[r2SCAN with HSE06 band edges] rutile SnO₂ (P4₂/mnm, no. 136), silver interstitial (Agᵢ) (remark: a lower state may be missing; less sure for a partly filled d or f shell; the host's gap may be too narrow): transition level above valence band (+2/+1) = 1.43 eV, transition level below conduction band (+2/+1) = 1.42 eV
[HSE06] diamond (C), substitutional gold atom (AuC) (remark: spin-orbit coupling matters here, and is left out; less sure for a partly filled d or f shell; the host's gap may be too narrow): transition level above valence band (-1/-2) = 4.60 eV, transition level below conduction band (-1/-2) = 0.69 eV
[r2SCAN] lanthanum interstitial in amorphous SiBCN with 8% hydrogen, averaged over the lowest-energy site in each cell (remark: not checked against measurements; the glass is a bond-switching model; the guest binds to a flaw of the glass in some cells; a charge between them is left out, as it didn't stay on the guest): transition level above valence band (+3/+1) = 0.53 eV
[HISS] CuAu-type InGaAs₂, platinum-for-gallium substitution (PtGa), overall spin moment 0 μB when the defect charge is +1, 1 μB when it is 0 (remark: the spin is unsure; this method missed its lab check): transition level above valence band (+1/0) = 0.16 eV, transition level below conduction band (+1/0) = 0.78 eV
[r2SCAN with HSE06 band edges] alpha-AlF₃, copper-for-aluminum substitution (CuAl) (remark: less sure for a partly filled d or f shell; an unsure finite-size correction; the host's gap may be too narrow; this method missed its lab check): transition level above valence band (-1/-2) = 9.32 eV, transition level below conduction band (-1/-2) = 1.20 eV
[r2SCAN+rVV10] antimony substituting for germanium in a free-standing black-phosphorus-like puckered GeS monolayer (remark: an unsure charge correction; such values missed their lab check): transition level above valence band (-1/-2) = 2.81 eV, transition level below conduction band (-1/-2) = -0.83 eV, transition level relative to the vacuum level (-1/-2) = -2.52 eV
[r2SCAN with HSE06 band edges] alpha-Al₂O₃ (R3̄c, no. 167), antimony-for-aluminum substitution (SbAl) (remark: a charge may not be stable; an unsure finite-size correction; the host's gap may be too narrow): transition level above valence band (-2/-4) = 8.00 eV, transition level below conduction band (-2/-4) = 0.11 eV
[HSE06] MgAl₂O₄ spinel, arsenic interstitial (Asᵢ) (remark: a lower state may be missing; a charge may not be stable; the host's gap may be too narrow; this method missed its lab check): transition level above valence band (+3/+2) = 3.68 eV, transition level below conduction band (+3/+2) = 3.50 eV, transition level above valence band (+2/+1) = 3.81 eV, transition level below conduction band (+2/+1) = 3.38 eV, transition level above valence band (+1/0) = 4.01 eV, transition level below conduction band (+1/0) = 3.17 eV